DFT results

At the rMS-RPBEl level, Zr6RuIn in R-3 shows a mean density of states in a window of roughly ±0.4 eV centred on EF of 0.970 states/eV per atom.